Simulation summary

## TaNbRu3 (Cmcm)
MACE-MPA-0 (machine-learned potential) results
formation energy: -0.18 eV atom⁻¹

## CrInCs2I3Cl3 (Fmm2, no. 42)
r2SCAN meta-GGA results
formation energy: -1.49 eV atom⁻¹

## Ga2MnTiY2B (Cm, no. 8)
MACE-MPA-0 (machine-learned potential) results
formation energy: -0.38 eV atom⁻¹

## Co2Pt (Pnma)
DFT (PBEsol) results
formation energy: -0.05 eV atom⁻¹

## ZnRuMnV (F-43m, no. 216)
BEEF-vdW results
remark: doubtful: it includes the strain energy of another functional's geometry
formation energy: -0.14 eV atom⁻¹

## IrSc2 (Fd-3m, no. 227)
PET-MAD-S 1.6 (machine-learned potential) results
formation energy: -0.82 eV atom⁻¹

## Bi2CuK5 (R-3m, no. 166)
r2SCAN meta-GGA results
formation energy: -0.42 eV atom⁻¹

## Ag2GeTe3 (Cmc21, no. 36)
SevenNet-0 (machine-learned potential) results
formation energy: -0.11 eV atom⁻¹